DFT results

r2SCAN gives monoclinic CuAuSb4 (copper gold antimonide) (P2_1/c, monoclinic) a states at Fermi level with spin-orbit coupling of 0.40 per eV per atom.